compound & space group & system & theory & remark & result \\
\hline
platinum dialuminide & Fm-3m & CaF2 prototype, biaxial strain εxx = εyy > 0 with σzz = 0, z normal to (110) & r2SCAN & not checked against measurements; in r2SCAN an instability sets in before the peak & first-peak true stress of the perfect crystal in biaxial tension 5.46 GPa; biaxial ε_eng at σ_peak 5 %; σ_ideal/M_biaxial 0.028 \\
Ru & Fm-3m & in biaxial tension in (100), equal strains in the plane, free along its normal & RPBE & not checked against measurements; in r2SCAN an instability sets in before the peak & first-peak true stress of the perfect crystal in biaxial tension 31.2 GPa; biaxial ε_eng at σ_peak 11.4 % \\